First-principles data

| Crystal | Space group | Case | experiment | Functional | Remark | Mean electron effective mass [m_e] |
|---|---|---|---|---|---|---|
| Sc2SeSF2 | P4mm | 1 + 1 superlattice | - | TASK | - | 0.52 |
| CsRbHfF4Br2 | Cm | 1 + 1 superlattice | - | WC | - | 3.11 |
| orthorhombic perovskite rubidium niobate | - | - | - | r2SCAN | - | 0.63 |
| ordered Mg0.5Zn0.5S | P3m1 | 1 + 1 superlattice | - | HISS | - | 0.23 |
| Mg3Cd3S2Te4 | Cm | - | - | HLE16 | - | 0.23 |
| rock salt strontia | - | - | electron mass 0.77 m_e (polaron, Hall mobility) | HSE06 | - | 0.50 |
| Cd2HgSe2Te | Imm2 | - | - | r2SCAN | - | 0.04 |
| CsRbBr2Cl4 | R-3m | 2 + 2 superlattice | - | r2SCAN | - | 1.24 |
| BeCd2SSe2 | Imm2 | - | - | PBEsol | - | 0.13 |
| tin(IV) selenide | I-42d | - | SnSe2 (trigonal, P-3m1): electron mass 2.9 m_e (density-of-states) | TASK | - | 0.52 |
| MgZnC | P3m1 | 3 + 3 superlattice | - | mTASK | - | 0.07 |
| SrPbH2O2ClBr | P3m1 | 1 + 1 superlattice | - | SCAN | - | 0.51 |
| Bi2VSbO8 | P2/c | 2 + 2 superlattice | - | r2SCAN | - | 1.49 |
| Zn4S2SeTe | P-4m2 | - | - | r2SCAN | - | 0.16 |
| TiGeO4 | P2_1 | 2 + 2 superlattice | - | PBEsol | doubtful | 2.65 |
| Ag2ScAlO4 | P2/c | 2 + 2 superlattice | - | HSE06 | - | 0.54 |